compound & symmetry & theory & result \\
\hline
LaPd8Pt4 & I4/mmm, No. 139 & r²SCAN & EFG Vzz (La) 1.50 ×10²¹ V/m²; electric field gradient asymmetry η at the lanthanum nucleus 0.00; La quadrupolar coupling magnitude 7.48 MHz; max. NQR freq. (La) 1.60 MHz \\
NiFe3Sb2(PO4)6 & R3 & r²SCAN+U & energy above the convex hull 87 meV atom⁻¹; density 3.77 g cm⁻³; ΔHf (incl. SOC) -2.061 eV per atom \\